Calculated properties

Within hybrid DFT (HSE06), O vacancy decorated with 2 H atoms near the (001) interface of monoclinic HfO2 on amorphous SiO2 (1.5 Å inside the m-HfO2 layer, measured from interface 1) (remark: one site in one model; not checked against measurements) is found to have a passivation reaction energy (negative if exothermic) exchanging atoms with H2 molecules (Fermi level at mid-gap of monoclinic HfO2) of -1.59 eV.
Within B3LYP-D4/C-PCM with no outer waters, [Ti(C4H5O4)(OH)3(H2O)] dissolved in water (distorted octahedral, singlet, ligand bound by 2 carboxyl O, protonated at carboxyl O; ligand, in any protonation state: succinate) is found to have a harmonic wavenumber of the highest-frequency mode of 3797 cm⁻¹.
Within hybrid DFT (HSE06), V_O near the SiO2/Si(111) interface (site in the amorphous SiO2 film, 2.2 Å off interface 2, CN = 2 (Si)) (remark: one site in one model) is found to have a total spin magnetic moment (q = 0) of 0.00 μB and a closest Si–Si distance across the vacancy at charge 0 of 2.38 Å.
Within r2SCAN+rVV10, the reaction Si-O + NH3 → Si-NH2 + H-O of one molecule with one Si-O bond in amorphous Si36F8O68 representing fluorosilicate glass (SiOF) with 7 at.% F (one bond selected for low TS and product energies, r = 1.63 Å, CN(attacked Si) = 4 O, CN(leaving O) = 2 Si, angle at the leaving atom 123°) (remark: this method missed its lab check on reaction energies; the glass is a bond-switching model) is found to have a Gibbs free energy of reaction at 25 °C with each gas at 1 bar of 0.47 eV, a Gibbs free energy of reaction at 400 °C with each gas at 1 bar of 1.09 eV and a Gibbs free energy of reaction at 900 °C with each gas at 1 bar of 1.87 eV.
Within rev-vdW-DF2, the CCHC(O)CHCCHC/Ru(0001) adsorption system is found to have an adsorbate net charge from Bader charge analysis of -1.71 e, a work function change upon adsorption at one adsorbate per 1.02 nm² of -0.33 eV and a top harmonic vibrational frequency of the adsorbed species of 3053 cm⁻¹.
transition state 3 for aqueous-phase rupture of the Si–N bond by HF2⁻ in a Si(NH2)F2-NH2 cluster representing silicon nitride (3 further explicit waters, etchant at 1 mol/L, associative path; at this point: Si-F forms) was studied in ωB97M-V/SMD//B3LYP-D4, where its Wiberg bond index of the Si–N bond to the leaving group equals 0.46, its IAO partial charge of the central Si equals 1.94 e, its IAO-derived partial atomic charge on the N being displaced equals -0.77 e and its Si-F Wiberg bond order (forming bond) equals 0.13.
The reaction Al* + 3 F* + 2 HCOOH(g) → AlF(HCOO)2(g) + 2 HF(g) at the added Al atom (originally bonded to 5 F) on α-AlF3(01-12) plus one AlF3 unit (surface area of 1.92 nm² per cell) was studied in HSE06-D3(BJ)//r2SCAN+rVV10 (remark: r2SCAN+rVV10 missed its lab check on which materials etch), where its overall reaction energy, normalised to the number of atoms removed equals 2.97 eV.
Within r2SCAN ΔSCF on r2SCAN+rVV10 geometries, an O atom (in C3H9OSi; bonded to C and Si; accepting an H bond from O) of the adsorbed product of the step O-SiMe3* + H2O2 → O-SiMe2(OMe)* + H2O (earlier: SiMe3(NMe2) binds at O-H and loses NMe2 as HNMe2) on α-cristobalite SiO2(101) with 4.9 single silanols per nm² (coverage 0.61 per nm²) (remark: not checked against measurements; the product may have lower forms) is found to have an O 1s CLS vs. gaseous H2O2 (O site bonded to H and O) of -2.68 eV, an initial-state part of the O 1s shift (relative to O bonded to H and O in gaseous H2O2) of -0.90 eV and a final-state (screening) part of the O 1s shift (relative to O bonded to H and O in gaseous H2O2) of -1.78 eV.
Within r2SCAN with HSE06 band edges, the point defect C_Sc in ordered Sc0.125Al0.875N (Cm) (chemically ordered alloy, growth conditions giving the lowest formation energy, Δμ(C) = 0 eV, Δμ(Sc) = -3.33 eV with respect to elemental C and Sc) (remark: the host itself is unstable; the chemical potentials are unsure; not checked against measurements) is found to have an E_f(q = +1, EF = E_VBM) of 0.22 eV, an E_f(q = 0, EF = E_VBM) of 4.39 eV, an E_f(q = -1, EF = E_VBM) of 8.62 eV and a defect formation energy E^f for a mid-gap Fermi level of 2.89 eV.
Within a collision-limit estimate on ωB97M-V//PBE0-D3(BJ), the gas-phase reaction MgCl(NCO) → MgCl + NCO (remark: not checked against measurements) is found to have a common logarithm of an upper bound on the high-pressure-limit rate constant in s⁻¹ at 200 °C of -32.7, a common logarithm of an upper bound on the high-pressure-limit rate constant in s⁻¹ at 300 °C of -23.8 and a common logarithm of an upper bound on the high-pressure-limit rate constant in s⁻¹ at 400 °C of -17.6.
Within r2SCAN-D4//ωB97X-D3(BJ), the gas-phase dissociative ionization e⁻ + Nb(O)H3 → Nb(O)H2⁺ (rearranged) + H + 2 e⁻ (remark: not checked against measurements; a ground state's spin is unsure) is found to have a thermodynamic threshold energy at 0 K of 10.89 eV.
An O atom (bonded to 2 In, 1 Ga and 1 Zn; 3.14 Å from the defect) at an O vacancy (charge 0; the missing O was bonded to 2 In, 1 Ga and 1 Zn; nearest metals In at 2.0 Å, In at 2.1 Å, Ga at 2.4 Å, Zn at 2.4 Å and In at 3.2 Å) in amorphous InGaZnO4 (a-InGaZnO4) was studied in LAK on r2SCAN geometries (remark: such values missed their lab check; a learned potential made the glass), where its C_Q(¹⁷O) equals 2.62 MHz.
Within ωB97X-D3(BJ), gaseous CrCp (name: (cyclopentadienyl)chromium) is found to have a distance from the chromium centre to a ligand carbon atom of 2.349 Å.
An In atom (bonded to 6 O; 2.77 Å from the defect) at interstitial H (charge -1; as H on metal; nearest metals Ga at 1.8 Å, In at 1.8 Å, Zn at 2.5 Å, In at 2.8 Å and Ga at 2.8 Å) in amorphous 4:2:3 indium-gallium-zinc oxide was studied in DFT (r2SCAN) (remark: not checked against measurements; a learned potential made the glass; usually not the lowest form at this charge; without the cell's charged background, about 0.2 eV higher per unit of positive charge; with the core hole its sign may differ), where its initial-state chemical shift of the In 1s binding energy from its mean in the defect-free film equals -0.17 eV and its initial-state In 1s core-level shift (CLS) from the same atom's binding energy in the pristine structure equals 0.07 eV.
Within DFT (r2SCAN), a Ga atom (bonded to 4 O; 3.85 Å from the defect) at interstitial H (charge +1; as a hydroxyl; nearest metals Ga at 2.4 Å, Zn at 2.4 Å, Zn at 2.4 Å, Zn at 2.7 Å and Zn at 2.9 Å) in a-GaZnO (Ga:Zn = 1:2) (remark: such values missed their lab check; a learned potential made the glass; includes a lasting rearrangement of the glass) is found to have a nuclear quadrupole coupling constant C_Q of ⁷¹Ga of -7.5 MHz and an asymmetry parameter η of the electric field gradient tensor of 0.75.
Within LAK on r2SCAN geometries, an O atom (bonded to 2 In and 2 Ga; 3.59 Å from the defect) at an O vacancy (charge +2; the missing O was bonded to 2 In and 2 Zn; nearest metals Zn at 2.2 Å, In at 2.4 Å, In at 2.5 Å, Zn at 2.7 Å and Ga at 3.4 Å) in amorphous 3:1:1 indium-gallium-zinc oxide (remark: such values missed their lab check; a learned potential made the glass) is found to have a C_Q(¹⁷O) of 4.69 MHz.
Within optB88-vdW//rev-vdW-DF2, the reaction SiHF3* → SiHF2* + F* on Si-terminated tetragonal WSi2(112) (remark: not checked against measurements) is found to have an energy change of the surface reaction, each species adsorbed on its own of -0.88 eV.
180° domain wall on (010) in ferroelectric orthorhombic Pca2_1 HfO2 with F substituted for O at the wall (no sign change of the tetragonal X2⁻ mode, polar layers in register, net charge +1, defect at fractional position (0.25, 0.25, 0.25) of the nonpolar parent, O site with CN = 4, wall area 53 Å² per defect) was studied in r2SCAN+rVV10, where its shortest bond distance around F at the energetically preferred domain-wall site equals 2.15 Å, its q_Bader(F) at the most stable domain-wall site equals -0.82 e, its shortest fluorine bond in the energetically preferred domain equals 2.17 Å and its QB(F), lower-energy domain equals -0.82 e.
Within r2SCAN on r2SCAN+rVV10 geometries, a Zn atom (bonded to 2 C, and to 2 Si and 2 Ti of the surface) of intact adsorbed ZnEt2 on bare C54-TiSi2(001) (coverage 0.64 per nm²) (remark: the thin slab distorts; the surface is metastable, as it has a lower form) is found to have an atoms-in-molecules (AIM) charge on Zn in the ground state of 0.43 e, a final-state partial charge on Zn from Bader analysis, including the charge of the core hole of 0.86 e and an adsorbate Bader electron gain in the core-hole state (overstates charge transfer) of 0.58.
silicon-doped tetragonal HfO2 (P42/nmc) at 12.5% cation substitution, dopants stacked in consecutive adjacent cation planes normal to the polar structure's b axis (unstrained Hf28Si4O64 supercell) was studied in hybrid DFT (HSE06) (remark: the same calculation in r2SCAN+rVV10 missed its lab check), where its ⟨ε^S⟩, static relative permittivity equals 29.9, its minimum principal value of the static relative permittivity tensor at fixed strain equals 23.4, its middle principal static relative permittivity at fixed strain equals 31.5 and its ε_max^S (static, largest principal value) equals 35.0.
Within ωB97M-V without VV10//ωB97X-D3(BJ), gaseous ICl3 (name: iodine trichloride) (remark: not checked against measurements) is found to have an average static electronic dipole polarizability of 13.7 Å3.
Within RPBE, hexagonal tantalum diboride (remark: not checked against measurements) is found to have a Sharvin conductance per unit area through the (0001) plane of 1.29 ×10¹⁵ S/m², a Sharvin conductance per unit area through the (10-10) plane of 1.27 ×10¹⁵ S/m², a Sharvin conductance per unit area through the (11-20) plane of 1.28 ×10¹⁵ S/m², a Sharvin conductance per unit area through the (10-11) plane of 1.27 ×10¹⁵ S/m² and a mean ballistic G/A, averaged over all planes of 1.28 ×10¹⁵ S/m².
The reaction Si3H8(g) → Si3H7* + H* (dissociative adsorption) at the two atoms of one dimer (bare Si and bare Si) on clean Si(001)-2×1 (2.36 nm² cell) was studied in transition-state theory on rev-vdW-DF2//r2SCAN+rVV10 (remark: r2SCAN+rVV10 missed its lab check on barriers; a lower path may exist), where its log10 of the rate in s⁻¹ per unoccupied site for gas-phase reactant at 1 Torr crossing the barrier at 400 °C equals 3.0, its log10 of the rate in s⁻¹ per unoccupied site for gas-phase reactant at 1 Torr crossing the barrier at 600 °C equals 2.3, its log10 of the rate in s⁻¹ per unoccupied site for gas-phase reactant at 1 Torr crossing the barrier at 800 °C equals 1.9, its log10 of the rate in s⁻¹ per unoccupied site for gas-phase reactant at 1 Torr crossing the barrier at 1000 °C equals 1.6, its log10 of the rate constant in s⁻¹ from the adsorbed state at 400 °C equals 9.5 and its log10 of the rate constant in s⁻¹ from the adsorbed state at 600 °C equals 10.0.
Within PBE0-D3(BJ)//ωB97X-D3(BJ), gaseous Rh(MeCp)(CO) (name: carbonyl(methylcyclopentadienyl)rhodium) (remark: not checked against measurements; lacks the spin-orbit correction) is found to have an anion vertical detachment energy of 1.71 eV.
Within ωB97M-V//ωB97X-D3(BJ), gas-phase MoF5(NH2) fragmenting into MoF4(NH2) and atomic fluorine (remark: not checked against measurements) is found to have a bond dissociation energy D_0 of 3.04 eV.
Within PBEsol on r2SCAN+rVV10 geometries, perovskite SrTiO3 with 1 Sr replaced by Na and 1 O by F in a supercell of 8 formula units (most favorable arrangement found, cell and ions relaxed, space group Cm (No. 8), referred to pseudo-cubic axes a ≤ b ≤ c) (remark: not checked against measurements) is found to have a mean Born dynamical charge of fluorine in the a direction of -1.14 e, an average Born dynamical charge of F along b of -1.14 e and an average Born effective charge of F along the c axis of -2.73 e.
Within ωB97M-V//ωB97X-D3(BJ), the gas-phase dissociative electron attachment e⁻ + MoCpCl(CO) → MoCp(CO) + Cl⁻ (remark: not checked against measurements; a ground state's spin is unsure) is found to have a thermodynamic threshold energy at 0 K of 0.94 eV.
Within PBEsol (partly with r2SCAN force constants) + T-matrix and Boltzmann transport, the point defect Sn_In in indium(III) phosphide (charge state +1, free-carrier scattering neglected, defect concentration 1 × 10²⁰ cm⁻³) (remark: the same calculation in r2SCAN missed its lab check on dopants that give free carriers; the defect's scattering is probably a little low) is found to have a phonon thermal conductivity at 200 K of 69.2 W/m·K, a phonon thermal conductivity at 400 K of 29.4 W/m·K and a phonon thermal conductivity at 600 K of 16.9 W/m·K.
the gas-phase reaction Rh(Me-amd)(C2H4)2 → Rh(Me-amd)(C2H4) + C2H4 (Me-amd: N,N'-dimethylacetamidinato) was studied in a collision-limit estimate on r2SCAN-D4//PBE0-D3(BJ) (remark: not checked against measurements), where its common logarithm of an upper bound on the high-pressure-limit rate constant in s⁻¹ at 200 °C equals -0.8, its common logarithm of an upper bound on the high-pressure-limit rate constant in s⁻¹ at 300 °C equals 2.5 and its common logarithm of an upper bound on the high-pressure-limit rate constant in s⁻¹ at 400 °C equals 4.9.
Within B3LYP-D4/C-PCM with no outer waters, the triply charged cation [Ga(CH5N)(H2O)5]³⁺ in water (octahedral, singlet, ligand bound by 1 amine N; ligand, in any protonation state: methylamine) is found to have a Ga–N(amine) bond length of 2.013 Å, a shortest gallium–water bond length of 2.009 Å and a max. gallium–water bond length r(Ga–Ow) of 2.032 Å.
Within rev-vdW-DF2//r2SCAN+rVV10, the reaction Si2H6(g) + Cl* → SiH3* + SiH3Cl(g) (exchange with a surface group; the two bonds swap partners) at a surface Ge atom next to Ge on Si(001) surface with a 2×1 surface unit cell and Cl termination (A = 2.36 nm² per surface cell) (remark: not checked against measurements; includes a rearrangement after desorption) is found to have an overall energy barrier including desorption (largest rise from any state to a later one) of 2.00 eV.
SiH4/α-Al2O3(1-102) (clean surface) (non-dissociative adsorption, θ = 0.82 nm⁻²) was studied in rev-vdW-DF2//r2SCAN+rVV10 (remark: not checked against measurements), where its adsorption energy E_ads (negative = exothermic) equals -0.68 eV.